Computed values

When Ni4GeSi (P-6m2) (at 12 GPa) is calculated with PBE, the computed band gap is 0.00 eV. We ran PET-MAD-S 1.6+D3(BJ) (machine-learned potential) on PbZnGeSe4 (I-4) and found that its elastic constant C11 is 46.08 GPa, its elastic constant C12 is 42.24 GPa, its elastic constant C13 is 20.98 GPa, its elastic constant C33 is 37.62 GPa and its elastic constant C44 is -27.28 GPa.